PBEsol predicts that a neutral O interstitial in Hf8N5 in P-4m2 (26-atom cell) has a density of states N(E) averaged over approximately EF ± 0.4 eV of 0.434 states/eV per atom.

SCAN predicts that a neutral missing nitrogen atom in C1 N1 Ta4 in P-3m1 (24-atom cell) has a density of states N(E) averaged over approximately EF ± 0.4 eV of 0.488 states/eV per atom.

r2SCAN gives Al2 Eu1 Ga2 in I4/mmm a density of states N(E) averaged over approximately EF ± 0.4 eV of 0.588 states/eV per atom, a spin polarization near EF of 51.57 % and a highest spin moment of any atom of 6.515 μ_B.

r2SCAN gives C15 TaCo2 a density of states N(E) averaged over approximately EF ± 0.4 eV of 1.101 states/eV per atom, a spin polarization near EF of -0.92 % and a highest spin moment of any atom of 1.675 μ_B.

LAK gives Pb substituting for Sb in MnPtSb in F-43m (1 in 8) a density of states N(E) averaged over approximately EF ± 0.4 eV of 0.329 states/eV per atom, a spin polarization near EF of 33.99 %, a total spin moment per cell of 32.83 μ_B and a highest spin moment of any atom of 4.202 μ_B.

PBE gives ordered Hf0.5Ti0.5Si2 in C2/m a density of states N(E) averaged over approximately EF ± 0.4 eV of 0.279 states/eV per atom.

LDA predicts that a neutral missing palladium atom (next to 4 La, 4 Pd and 4 Pt) in La2 Pd3 Pt3 in P-4m2 (32-atom cell) (remark: doubtful: the average over energy may be far from the value at the Fermi level itself, and can even change the other way) has a density of states N(E) averaged over approximately EF ± 0.4 eV of 0.368 states/eV per atom.

PBEsol gives As substituting for Se (next to 3 W) in TaWSe4 in P-6m2 (under +0.5% of biaxial strain in the (0001) plane, 25% As) a density of states N(E) averaged over approximately EF ± 0.4 eV of 0.624 states/eV per atom.

LDA gives a substitutional tungsten impurity at the molybdenum site in Mo1 S4 Ta1 in P-6m2 (under +1% of biaxial strain in the (0001) plane, 1 in 4) a density of states N(E) averaged over approximately EF ± 0.4 eV of 0.340 states/eV per atom.

PBE predicts that a neutral missing boron atom in AlB2-type TiB2 in P6/mmm (24-atom cell) has a density of states N(E) averaged over approximately EF ± 0.4 eV of 0.269 states/eV per atom.

PBEsol gives L12 Pd3Au in Pm-3m (remark: doubtful) a density of states N(E) averaged over approximately EF ± 0.4 eV of 1.155 states/eV per atom.

SCAN gives a neutral missing tantalum atom in N1 Ta1 V1 in P4/nmm (24-atom cell) a density of states N(E) averaged over approximately EF ± 0.4 eV of 0.502 states/eV per atom.

PBE predicts that a substitutional iron impurity at the iridium site in rutile-type IrO2 (1 in 8) (remark: doubtful) has a density of states N(E) averaged over approximately EF ± 0.4 eV of 0.507 states/eV per atom, a total spin moment per cell of 1.133 μ_B and a highest spin moment of any atom of 1.071 μ_B.

PBE predicts that L12 AgAu3 has a density of states N(E) averaged over approximately EF ± 0.4 eV of 0.285 states/eV per atom, a Voigt–Reuss–Hill shear modulus of 23.57 GPa, a Hill-averaged Young's modulus of 66.62 GPa, a ΔE_mix vs. Fm-3m Ag and Fm-3m Au of -46.15 meV/atom, a νH of 0.413 and a polycrystalline P-wave velocity of 3.130 km/s.

PBE predicts that Ag12In2GaSn in I4/mmm has a density of states N(E) averaged over approximately EF ± 0.4 eV of 0.297 states/eV per atom.

PBEsol gives a substitutional sulfur impurity at the nitrogen site in C1 N1 Zr3 in R3c (1 in 6) a density of states N(E) averaged over approximately EF ± 0.4 eV of 0.590 states/eV per atom.